Measurements on the (100) surface of Cu (Fm-3m) find a work function of 4.5 eV (single crystal, (100) face). According to LDA on rescaled PBEsol geometries, the (100) face of Cu (Fm-3m) (unreconstructed surface) (remark: not checked against measurements) has an electron work function of 4.90 eV.

At the r2SCAN with HSE06 band edges level, a Mn-on-Zn substitution in ZnO (remark: a charge may not be stable; this method missed its lab check) shows a highest stable charge q of 3 e.

At the scalar-relativistic LDA level, an isolated pair of neutral Xe and Pb atoms (lowest electronic state found, relative to the separate atoms) (remark: not checked against measurements; lacks spin-orbit coupling, which matters here) shows an interatomic potential energy U(r) at r = 3.25 Å of -0.325 eV.

According to LC-ωPBE-D3(BJ)/SMD//B3LYP-D4 with no outer waters, the aqueous equilibrium [SiO2(OH)2]²⁻ + C2H5NO2 + H2O ⇌ [Si(C2H4NO2)(OH)5]²⁻ (ligand, in any protonation state: glycinate) (remark: not checked against measurements, and ωB97M-V/SMD's mean absolute error on binding constants is 8.1 log units) has a log_10 K (25 °C) of -1.5.

At the RPBE on rescaled r2SCAN geometries level, a freestanding 0.72-nm-thick (100)-oriented thin film of NiAl (Pm-3m) (5 atomic planes, both outermost planes Al, [011] transport at 300 K) (remark: not checked against measurements; a slightly lower magnetic state may exist) shows a width-normalized ballistic conductance at ΔEF = -0.2 eV of 9.21 G₀/nm, a width-normalized ballistic conductance at ΔEF = -0.1 eV of 10.7 G₀/nm, a width-normalized ballistic conductance at ΔEF = +0.1 eV of 12.6 G₀/nm and a width-normalized ballistic conductance at ΔEF = +0.2 eV of 12.8 G₀/nm.

At the HISS level, O-vacancy defect near the interface between GeO2 and Ge(001) (0.6 Å into the amorphous GeO2 from interface 1, total charge +1, reaction: among the atoms of Ge-H-Ge, a step that breaks Ge-H and forms Ge-Ge and O-H) (remark: one path at one site in one model; an end point may not be fully relaxed; may include a change elsewhere in the stack; the path dips below its end; the products have a lower arrangement; not checked against measurements) shows a reaction energy ΔEr (EFS − EIS) of 0.38 eV.

At the r²SCAN level, Ni2Ta9S6 (P-62m) (geometry optimized at the r²SCAN level) shows a ⟨vF⟩ of 2.11 ×10⁵ m/s.

At the rev-vdW-DF2 level, the band of the symmetric Si-Cl stretch of Cl bonded to Si (mixed with the Si-Si stretch of SiH bonded to two Cl and Si; one mode per cell) at the reacting site after the step SiH2Cl2(g) → SiHCl2* + H* (at two bonded surface atoms (bare Si and bare Si)) on otherwise H-passivated (110) surface of Si (slab model with a cell area of 1.3 nm²) (remark: the product may have lower forms) shows a harmonic frequency ω of 506 cm⁻¹.

According to RPBE on rescaled rev-vdW-DF2 geometries, Cu substituting for one Co atom at a depth of 3.0 Å in Co/Si-terminated CoSi(100) (remark: the same calculation in rev-vdW-DF2 missed its lab check on pure metals; the clean slab may be magnetic) has an E_sub (Cu from Cu(s), Co to FM Co(s)) of 1.09 eV.

According to rev-vdW-DF2, the band of the O-H stretch of weakly hydrogen-bonded OH bonded to Hf (the higher in wavenumber of 2 such; one mode per cell) at the reacting site after the step O-H* + HfI4 → O-HfI3* + HI on hydroxylated m-HfO2(-111) (2.3 terminal OH and 2.3 μ-OH per nm²) (slab model with a cell area of 1.3 nm²) (remark: such values missed their lab check in r2SCAN+rVV10; the product may have lower forms) has a harmonic frequency ω of 3622 cm⁻¹.

At the ωB97M-V//r2SCAN+rVV10 with a CCSD(T) cluster correction level, the reaction H2(g) + Br* → H* + HBr(g) (exchange with a surface group; the two bonds swap partners) at a surface Ge atom on bromine-terminated Ge(001)-2×1 surface (2.56 nm² simulation cell) (remark: not checked against measurements) shows an adsorption energy before reaction (negative if bound) of -0.04 eV, an E(separated products) − E(separated reactants) of 0.64 eV, an energy of the adsorbed products relative to the separated reactants, before desorption of 0.45 eV and an E_des (product) of 0.19 eV.

According to GGA-PBEsol, Ir_3 cluster on uncovered β-Si3N4(0001) (lowest-energy geometry found, no chemical reaction with the support) (remark: the same calculation in r2SCAN+rVV10 missed its lab check; the surface is metastable, as it has a lower form) has an Eb = [n E_adatom/slab − E_cluster/slab − (n − 1) E_slab]/n of 0.30 eV, an energy to remove one atom from the cluster as an isolated adatom of 0.26 eV, an excess energy per atom relative to the bulk metal of 1.21 eV and an energy released per atom on forming the adsorbed cluster from free gas-phase atoms (positive if exothermic) of 7.17 eV.

According to CCSD(T)//ωB97X-D3(BJ), Co(NH2)⁻ formation by electron attachment to gas-phase CoCl(NH2) with loss of a neutral chlorine atom (remark: not checked against measurements) has a minimum energy thermochemically required for the reaction at 0 K of 3.54 eV.

According to HSE, oxygen vacancy in amorphous In–Zn–O (In:Zn = 1:3) (153-atom cell, configuration 4) (remark: a learned potential made the glass; not checked against measurements) has an Em (long-range, from the deepest site), q = +2 of 1.20 eV.

According to GGA-PBEsol, perovskite LaInO3 has an ε(0) (at 0 K) of 26.3.

According to r2SCAN-D4/SMD//B3LYP-D4, aqueous In-As scission with HCl as the etching species (In(OH)2(H2O)-AsH2 cluster for InAs) (extra explicit H2O: 3, etchant: 1 mol/L, preassociated, pathway: metal binds incoming ligand first) (remark: this method missed its lab check; includes the metal's uptake of water; the metal may hold too few waters) has a Gibbs energy ΔG of the post-reactive complex relative to the reactants at infinite separation (25 °C) of -12.6 kJ mol⁻¹.

At the rev-vdW-DF2//r2SCAN+rVV10 level, the reaction Si2H6(g) → Si2H5* + H* (dissociative adsorption) at the two atoms of one dimer (bare Ge and bare Ge) on clean germanium-terminated silicon (001) surface, 2×1 (2.36 nm² simulation cell) (remark: not checked against measurements) shows an adsorption energy before reaction (negative if bound) of -0.52 eV and an overall reaction energy, from the separated reactants to the product of -1.51 eV.

At the ωB97M-V/SMD//B3LYP-D4 with no outer waters level, aqueous [Fe(CN)(H2O)5]²⁺ (octahedral, sextet, ligand bound by 1 C; ligand, in any protonation state: cyanide) shows a Wiberg bond index between Fe and the ligand C atom of 0.43, a min. Fe–O(aqua) Wiberg bond order (WBO) of 0.20 and a maximum Fe–OH₂ Wiberg bond index of 0.25.

According to HSE06+rVV10 on r2SCAN+rVV10 geometries, one V atom on free-standing pristine monolayer 1T-SnS2 (where it lands, in a periodic sheet of 48 atoms) (remark: the spin state depends on the k-mesh) has a top filled electronic level, measured from the vacuum level on the side where the atom sits of -5.27 eV and a LUMO energy relative to the vacuum level on the atom's side of -4.87 eV.

According to LAK on r2SCAN geometries, a Ga atom (bonded to 4 O; 3.00 Å from the defect) at interstitial H (charge +1; as a hydroxyl; nearest metals Ga at 2.4 Å, In at 2.7 Å, Ga at 3.0 Å, Ga at 3.0 Å and In at 3.1 Å) in amorphous indium gallium oxide with an atomic In:Ga ratio of 1:1 (remark: such values missed their lab check; a learned potential made the glass) has a C_Q(⁷¹Ga) of 19.1 MHz.

At the ωB97X-D3(BJ) level, gaseous PH(CF3)⁺ (singlet, rearranged, cation of: hydrido(trifluoromethyl)phosphorus) shows a P Hirshfeld charge of 0.47 e and a H Hirshfeld charge of 0.08 e.

At the transition-state theory with Eckart tunneling on ωB97M-V//ωB97X-D3(BJ) level, the gas-phase reaction Hf(CH3)2Cp2 + Si(OH)(OSiH3)3 → Hf(OSi(OSiH3)3)(CH3)Cp2 + CH4 (second reactant: a molecular model of a lone silanol; surface modeled: silica) (remark: not checked against measurements; overstated, as the saddle lies below the reactants) shows a log₁₀[k∞(100 °C)/(cm³ molec⁻¹ s⁻¹)] of -19.0, a log₁₀[k∞(200 °C)/(cm³ molec⁻¹ s⁻¹)] of -18.8, a log₁₀[k∞(300 °C)/(cm³ molec⁻¹ s⁻¹)] of -18.7 and a log₁₀[k∞(400 °C)/(cm³ molec⁻¹ s⁻¹)] of -18.7.

According to r2SCAN+rVV10//rev-vdW-DF2, Mo(321) slab with adsorbed atomic Br (remark: the same calculation in rev-vdW-DF2 missed its lab check on binding energies) has a G_ads (harmonic), 10 Pa, 200 °C of -3.47 eV, a G_ads (harmonic), 10 Pa, 300 °C of -3.27 eV and a G_ads (harmonic), 10 Pa, 400 °C of -3.06 eV.

At the RPBE + Boltzmann transport level, W (Im-3m) shows an electron mean free path at 295 K, ρλ/ρph of 15.7 nm and an electronic mean free path at 295 K, weighted by contribution to the current of 17.6 nm.

At the ωB97X-D3(BJ) level, gaseous tBuBr (name: tert-butyl bromide) shows a Hirshfeld charge on each CH3 group of 0.02 e, a partial charge (Hirshfeld) of the C not bound to any H of 0.02 e and a Br Hirshfeld charge of -0.09 e.

At the RPBE//rev-vdW-DF2 level, the elementary step CH3OH* → CH2OH* + H* over the silicon-terminated (021) facet of C49-phase TiSi2 (axis convention a < c < b) (remark: not checked against measurements) shows a ΔrE for separately adsorbed species of -0.25 eV.

At the r²SCAN level, an O atom (neighbours Ga at 1.84 Å (which has 4 O), Zn at 1.89 Å (2 O), Zn at 1.98 Å (4 O); 3.25 Å from the defect) at an O vacancy holding one H (charge +1; as H on metal; the missing O was bonded to 1 Ga and 2 Zn; nearest metals Zn at 1.8 Å, Zn at 2.6 Å, Ga at 3.5 Å, Zn at 3.6 Å and Zn at 3.6 Å) in amorphous InGaZnO4 (remark: not checked against measurements; a learned potential made the glass; includes a lasting rearrangement of the glass; without the cell's charged background, about 0.2 eV higher per unit of positive charge; with the core hole its sign may differ) shows an initial-state ΔBE(O 1s) vs. the O mean in the defect-free film of 0.54 eV and an initial-state O 1s core-level binding energy shift relative to the same atom in the defect-free structure of 0.72 eV.

At the r2SCAN with semicore states level, an O atom (bonded to 3 In and 1 Zn at 2.04 to 2.24 Å) in amorphous In-Ga-Zn oxide (In:Ga:Zn = 10:1:1) (defect-free, quenched sample 4) (remark: such values missed their lab check; a learned potential made the glass; the sign means little, as η is near 1) shows a nuclear quadrupole coupling constant C_Q of ¹⁷O of -1.84 MHz.

According to r2SCAN+rVV10, the reaction O-H* + HfCl4 → O-HfCl3* + HCl on OH-terminated hexagonal La2O3(0001) at a coverage of 10.0 OH nm⁻² (1.20 nm² periodic slab model) (remark: this method missed its lab check on barriers; a higher saddle may lie on the way; other bonds change too; the saddle may be that of another motion; the slab has a lower form; the surface has many forms, and lower ones may exist) has a ΔETS (vs. separated reactants) of -2.48 eV.

At the r2SCAN+rVV10 level, antipolar o-ZrO2 (Pbca) with Ge substituted at 6.25% of the cation sites (in-plane cell vectors of the polar phase's (111) plane scaled by +3% biaxial strain, own orientation of lowest energy, one special quasi-random Zr30Ge2O64 cell) shows a mean Ge charge state from Bader partitioning, positive for electron loss of 2.47 e, a mean Zr charge state from Bader partitioning, positive for electron loss of 2.69 e and a mean O charge state from Bader partitioning, positive for electron loss of -1.34 e.

According to r2SCAN-D4/SMD//B3LYP-D4, the aqueous cleavage of the Si-N bond of Si(OH)3-NH2 (a cluster model of silicon nitride) by water (helped by NH4⁺) (3 further explicit waters, etchant at 1 mol/L, associative path) (remark: this method missed its lab check) has a Gibbs energy ΔG of the post-reactive complex relative to the reactants at infinite separation (25 °C) of -44.9 kJ mol⁻¹.

At the ωB97M-V//ωB97X-D3(BJ) level, gaseous SiClBr (name: bromochlorosilylene) shows a vertical ionisation energy (VIE) of 9.84 eV and an adiabatic ionisation energy of 9.44 eV.